Zinc incorporated on the cobalt sublattice (next to 8 Co and 4 Rh) in Rh4Co5 (space group I4/mmm) (1 in every 15 substituted) was studied in r²SCAN+rVV10, where its DOS within ~0.4 eV of EF equals 0.913 states/eV per atom, its degree of spin polarisation around EF equals -43.40 %, its net spin magnetisation per cell equals 38.81 μ_B and its largest atomic spin magnetic moment equals 2.143 μ_B. A sheet of HfMoSn2Se8 was studied in MS1, where its workfunction equals 5.6 eV.